formula; space group; case; functional; remark; result
Ag3BrI2; Imm2; (010) surface, 20.2 Å film; DFT-LDA; -; ionisation energy 5.89 eV
CdSnO2; Pmm2, orthorhombic; neutral Cd vacancy defect (site 1 of 2), 24-atom simulation cell, with respect to the elemental phases; vdW-DF; doubtful: a label or description may not fit the structure that was computed; defect formation energy 3.02 eV